Computed values

compound & system & method & remark & result \\
\hline
InGaZnO$_{4}$ (amorphous, quench rate = 3 K/ps) & Zn atom (neighbours O at 1.88, 1.91, 2.08 and 2.39 Å; nearest metal Zn at 3.08 Å; 2.67 Å from the defect) at interstitial H (charge +1; as a hydroxyl; nearest metals Zn at 2.6 Å, Ga at 2.6 Å, Zn at 2.7 Å, In at 2.8 Å and In at 3.2 Å) & LAK on r²SCAN geometries & such values missed their lab check; a learned potential made the glass; includes a lasting rearrangement of the glass; the sign means little, as η is near 1 & C_Q (e²qQ/h) of ⁶⁷Zn 44.5 MHz; EFG tensor asymmetry 0.86 \\
amorphous In-Ga-Zn-O (In:Ga:Zn = 1:3:6) & Zn atom (bonded to 4 O; 2.28 Å from the defect) at interstitial H (charge -1; as a hydroxyl; nearest metals Zn at 2.3 Å, Zn at 2.4 Å, Ga at 2.4 Å, Zn at 2.7 Å and Zn at 2.9 Å) & DFT-r2SCAN & such values missed their lab check; a learned potential made the glass; metals trap two of the electrons, and in HSE06 such forms are almost never as stable as charge +1 & C_Q (e²qQ/h) of ⁶⁷Zn -21.1 MHz; EFG tensor asymmetry 0.88 \\
amorphous In-Ga-Zn-O (In:Ga:Zn = 1:1:2) & Zn atom (bonded to 4 O; 3.90 Å from the defect) at an O vacancy (charge 0; the missing O was bonded to 1 Ga and 3 Zn; nearest metals Ga at 1.4 Å, Zn at 1.7 Å, Zn at 2.0 Å, Zn at 2.2 Å and In at 2.9 Å) & LAK on r²SCAN geometries & such values missed their lab check; a learned potential made the glass; the sign means little, as η is near 1 & C_Q (e²qQ/h) of ⁶⁷Zn -20.7 MHz \\
amorphous In-Ga-Zn-O (In:Ga:Zn = 1:1:4) & Zn atom (bonded to 4 O at 2.02 to 2.11 Å), melt-quench model no. 4, without defects & r²SCAN with semicore states & such values missed their lab check; a learned potential made the glass & C_Q (e²qQ/h) of ⁶⁷Zn 26.2 MHz \\
amorphous In-Zn-O with In:Zn = 1:3 & Zn atom (bonded to 4 O at 1.87 to 2.28 Å), melt-quench model no. 4, without defects & LAK on r²SCAN geometries & such values missed their lab check; a learned potential made the glass & C_Q (e²qQ/h) of ⁶⁷Zn 41.5 MHz \\
amorphous In-Zn-O with In:Zn = 1:5 & Zn atom (bonded to 4 O; 3.49 Å from the defect) at an O vacancy holding two H (charge 0; as two H on metals; the missing O was bonded to 3 In; nearest metals In at 2.0 Å, In at 2.3 Å, In at 2.8 Å, Zn at 3.5 Å and Zn at 3.6 Å) & LAK on r²SCAN geometries & such values missed their lab check; a learned potential made the glass & C_Q (e²qQ/h) of ⁶⁷Zn -17.1 MHz \\